With r2SCAN+D3(BJ), we obtain for BSCl (P21/m) (remark: without LO-TO splitting) a top zone-centre optical mode of 934 1/cm.